Simulation summary

HSE06-D3//r²SCAN+rVV10 gives Hf(OiPr)4 adsorbed on amorphous SiO2 with 2.1 OSiMe3 and 2.1 OH per nm² (coverage 0.69 per nm², reacted: split into HfSiC12H30O4 (with C3H9OSi from the surface, on O) and C3H7O (on Si), 1 Hf-O bond opened) (remark: not checked against measurements; one small patch, and a learned potential made the glass; counts from the monomer, though the vapour can be largely dimers; the surface is metastable, as it has a lower form; other products may be lower) an energy of reactive adsorption from the gas phase, negative for exothermic adsorption of -1.08 eV.